Simulation summary

[ωB97X-D3(BJ)] gaseous RhF2(OH)⁻, doublet, anion of: difluoro(hydroxo)rhodium: Rh–F distance (center to ligand) = 1.965 Å, Rh–O separation = 1.908 Å, F–Rh–F interatomic angle = 102 deg, smallest F–Rh–O bond angle = 87 deg, largest F–Rh–O bond angle = 171 deg